Formula & Symmetry & System & Method & Result \\
\hline
cadmium mercury telluride (Cd$_5$Hg$_3$Te$_8$) & Cm & gallium atom occupying a mercury lattice site (site 3 of 3), 1 out of 9 & BEEF-vdW & theoretical gap between filled and empty levels 0.000 eV \\
MgFeAlO4 & Imma & neutral Fe-on-Mg antisite, 28-atom cell & LC-ωPBE & theoretical gap between filled and empty levels 6.712 eV; net spin moment of the cell 4 μB; largest spin moment on one atom 4.199 μB \\
Ca1 Fe1 O6 Te1 & P312 & neutral interstitial hydrogen, periodic cell with 27 atoms & r²SCAN0 & theoretical gap between filled and empty levels 0.868 eV; net spin moment of the cell 13 μB; largest spin moment on one atom 3.883 μB \\
Cd4Hg3S6Se & R3m & - & TM & theoretical gap between filled and empty levels 0.021 eV \\
Ruddlesden-Popper strontium orthotitanate & I4/mmm & silver atom occupying a titanium lattice site, 1 out of 5 & HSE06 hybrid DFT & theoretical gap between filled and empty levels 1.754 eV; net spin moment of the cell 1 μB; largest spin moment on one atom 0.405 μB \\
O8 Sc1 Si2 Ta1 & I$\bar{4}$ & hafnium atom occupying a scandium lattice site, 1 out of 4 & HSE06 hybrid DFT & theoretical gap between filled and empty levels 0.000 eV; net spin moment of the cell 1 μB; largest spin moment on one atom 0.137 μB \\
Sn2GeSi9 & P1 & Al substituting for Sn (next to 2 Ge and 2 Si), 1 in 4 & DFT (PBEsol) & theoretical gap between filled and empty levels 0.000 eV \\
Pb2 S2 Se1 Sn1 & Pm & arsenic atom occupying a sulfur lattice site (site 4 of 4), 1 out of 8 & DFT-LDA & theoretical gap between filled and empty levels 0.000 eV \\